* HgCdSe2 (Cm), on the lattice of HgCdS2: DFT (r2SCAN) mean NN distance 2.549 Å, avg. NN distance at the Se site (4 neighbors) 2.603 Å
* Nb₃HfN₄ (Pmmm, No. 47), constrained to the HfZr₃N₄ lattice: DFT (r2SCAN) mean NN distance 2.244 Å, avg. NN distance at the Nb site (6 neighbors) 2.294 Å
* SnGeS4 (I-4), +4.5% biaxial strain in the (100) plane, other dimensions held: hybrid DFT (HSE06) mean NN distance 2.264 Å, shortest center-to-vertex distance in the S coordination polyhedron 2.229 Å, longest S–neighbour distance in the first coordination sphere 2.432 Å
* CuLaSe₂ (Pmma, No. 51), constrained to the LaCuS₂ lattice: DFT (r2SCAN) mean NN distance 2.593 Å, mean radius of the first coordination shell around the selenium site 2.713 Å
* Cu₂SrSi (P6₃/mmc, No. 194), constrained to the CaCu₂Si lattice: DFT (r2SCAN) mean NN distance 2.511 Å, avg. NN distance at the Sr site (14 neighbors) 3.214 Å
* ZnPd₂Sc₂ (Immm, No. 71), constrained to the Sc₂Ni₂Zn lattice: DFT (r2SCAN) mean NN distance 2.514 Å, avg. NN distance at the Pd site (10 neighbors) 2.648 Å
* SnHgK₂Se₄ (I4̄2m, No. 121), +3% biaxial strain in (001), no Poisson relaxation: hybrid DFT (HSE06) mean NN distance 2.818 Å, shortest center-to-vertex distance in the Hg coordination polyhedron 2.733 Å, longest Hg–neighbour distance in the first coordination sphere 2.733 Å
* Pd₂La₂O₅ (P4₂/m, No. 84), +3% shear deformation between [001] and [110]: DFT (r2SCAN) mean NN distance 2.142 Å, shortest center-to-vertex distance in the O coordination polyhedron 2.026 Å, longest O–neighbour distance in the first coordination sphere 2.379 Å
* delafossite CoPdO₂ (R3̄m, No. 166), +3.6% shear deformation between [112̄0] and [11̄00]: DFT (r2SCAN) mean NN distance 1.912 Å, shortest center-to-vertex distance in the O coordination polyhedron 1.882 Å, longest O–neighbour distance in the first coordination sphere 1.999 Å
* Cs₂Te₅ (C2/m, No. 12), constrained to the Rb₂Te₅ lattice: DFT (r2SCAN) mean NN distance 3.096 Å, avg. NN distance at the Cs site (10 neighbors) 3.919 Å
* Mg₂Cd₂SeTe₃ (P3m1, No. 156), +4.5% shear deformation between [11̄00] and [112̄0]: DFT (r2SCAN) mean NN distance 2.742 Å, shortest center-to-vertex distance in the Se coordination polyhedron 2.660 Å, longest Se–neighbour distance in the first coordination sphere 2.705 Å
* Li₄OBr₂ (I4/mmm, No. 139), +2.25% strain along [110], no Poisson relaxation: hybrid DFT (HSE06) mean NN distance 2.156 Å, shortest center-to-vertex distance in the Li coordination polyhedron 1.871 Å, longest Li–neighbour distance in the first coordination sphere 1.972 Å